First-principles data

Compound	Case	Functional	Isotope shift of the harmonic wavenumber (¹³C in place of ¹²C at the defect's C) [cm-1]
CuAu-I ordered GaInAs2	C-Te pair (C_As–Te_As), In and Ga in alternate (001) planes (the real alloy is mostly random), charge 0, Cs symmetry, local vibrational mode: the 3rd highest of 3	r²SCAN	-19.4